compound, symmetry, functional, result
C15H15N3S, No. 2, r²SCAN+rVV10, energy above the hull (EAH) 196 meV/atom; energy of cohesion 4.95 eV per atom; crystal density 1.40 g/cc
intermetallic TiNb5Co6, No. 71, r²SCAN, Ti 3d PDOS at E_F (states/eV/Ti atom) 0.74; Nb 4d PDOS at E_F (states/eV/Nb atom) 0.57; Co 3d PDOS at E_F (states/eV/Co atom) 0.19